DFT results

| Formula | Symmetry | Case | Theory | Remark | Specific surface energy [J/m²] | lab value |
|---|---|---|---|---|---|---|
| tetragonal TiRhPtAu | I-4m2 | (100) slab, 7.9 Å thin film | PET-MAD-S 1.6 (machine-learned potential) | - | 2.12 | - |
| monoclinic La2Ni | C2/m | (110) slab, 7.0 Å thin film | DFT-PBEsol | doubtful: the cells may differ in a second way, such as a distortion that only some of them made, so their differences needn't come from the stated change | 0.89 | - |
| TiNiSi | P-62m | (10-10) surface, 5.2 Å film | DFT-HSE06 | doubtful: it includes the strain energy of another functional's geometry | 2.85 | - |
| monoclinic Au3Ag2Sn2 | C2/m | (110) slab, 7.6 Å thin film | WC | doubtful: it includes the strain energy of another functional's geometry | 0.63 | - |
| trigonal ZrTi2Pt3Si3 | P3m1 | (11-20) slab, 4.2 Å thin film | TM | doubtful: it includes the strain energy of another functional's geometry | 2.23 | - |
| hexagonal HfRhAs | P-62m | (10-10) slab, 22.9 Å thin film | DFT-r2SCAN | - | 1.95 | - |
| L12 MgPt3 | - | (311) slab, 10.6 Å thin film | PET-MAD-S 1.6 (machine-learned potential) | - | 1.96 | - |
| tetragonal LaZnRhGe2 | I-4m2 | (100) slab, 4.2 Å thin film | BEEF-vdW | doubtful: it includes the strain energy of another functional's geometry | 1.10 | - |
| orthorhombic ZnSe | Pmmn | (010) slab, 6.1 Å thin film | DFT-PBEsol | - | 0.26 | ZnSe (F-43m): surface energy = 0.6 J/m² ((110) face, fracture energy, fracture experiments) |
| rhombohedral Hg2Zn3SeTe4 | R3m | (11-20) slab, 6.5 Å thin film | DFT-PBEsol | - | 0.27 | - |
| tetragonal Ag2GaBO4 | I-4 | (100) slab, 12.1 Å thin film | DFT-PBEsol | - | 1.13 | - |
| orthorhombic CaLa2Zn | Immm | (001) slab, 12.3 Å thin film | DFT-PBEsol | - | 1.10 | - |
| orthorhombic LaInPo2 | Amm2 | (110) slab, 9.7 Å thin film | DFT-r2SCAN | - | 0.40 | - |
| AgSbS2 | P4mm | (100) surface, 5.5 Å film | rMS-RPBEl | doubtful | -0.01 | - |
| tetragonal Zr4TiN5 | I4/m | (110) slab, 15.1 Å thin film | DFT-PBEsol | - | 2.40 | - |
| tetragonal Sc4ZrAg5 | P4/mmm | (110) slab, 9.5 Å thin film | PET-OMat-S (machine-learned potential) | - | 1.05 | - |
| Au5Ag4Ge | P4/mmm | (101) surface, 8.6 Å film | r2SCAN+SOC | doubtful: it includes the strain energy of another functional's geometry | 0.99 | - |
| tetragonal SrNi4In2 | I4/mcm | (101) slab, 13.8 Å thin film | r2SCAN+rVV10 | doubtful: it includes the strain energy of another functional's geometry | 1.39 | - |
| trigonal V2Mo3Cr4 | P-3m1 | (10-10) slab, 3.6 Å thin film | HSEsol | doubtful: it includes the strain energy of another functional's geometry | 3.51 | - |
| tetragonal CaLa4Zn5 | P4/mmm | (110) slab, 7.8 Å thin film | vdW-DF2 | doubtful: it includes the strain energy of another functional's geometry | 0.66 | - |
| monoclinic Y6C2N | C2/m | (010) slab, 5.3 Å thin film | DFT-HSE06 | doubtful: it includes the strain energy of another functional's geometry | 1.48 | - |
| tetragonal Fe4Co3Pd | I41/amd | (110) slab, 8.1 Å thin film | PET-OMat-S (machine-learned potential) | - | 1.96 | - |
| tetragonal Pt8Ni | I4/mmm | (001) slab, 5.8 Å thin film | DFT-r2SCAN | - | 2.11 | - |
| orthorhombic Pt5Sn | Cmmm | (010) slab, 11.9 Å thin film | TM | doubtful: it includes the strain energy of another functional's geometry | 2.27 | - |
| orthorhombic CsLi2Sb | Pmmn | (100) slab, 14.3 Å thin film | DFT (LDA) | doubtful: it includes the strain energy of another functional's geometry | 0.56 | - |
| cubic FrAt | Pm-3m | (110) slab, 9.9 Å thin film | PET-MAD-S 1.6 (machine-learned potential) | - | 0.16 | - |
| orthorhombic Nb2Sn3 | Cmce | (001) slab, 14.2 Å thin film | HISS | doubtful: it includes the strain energy of another functional's geometry | 1.55 | - |
| monoclinic HfTiSiGe | P21/m | (010) slab, 5.5 Å thin film | MACE-MPA-0 (machine-learned potential) | - | 1.66 | - |
| triclinic MnIr2Ni6 | P-1 | (010) slab, 8.5 Å thin film | DFT-r2SCAN | not the ground state | 2.61 | - |
| cubic Mn3Pt | Pm-3m | (311) slab, 4.3 Å thin film | HSEsol | doubtful: it includes the strain energy of another functional's geometry | 1.12 | - |
| Ti2MoGe2Si4 | C222 | (001) surface, 19.6 Å film | HSEsol | doubtful: it includes the strain energy of another functional's geometry | 2.46 | - |
| tetragonal TiRh2Si | I4/mmm | (100) slab, 7.8 Å thin film | rVV10 | doubtful: it includes the strain energy of another functional's geometry | 2.20 | - |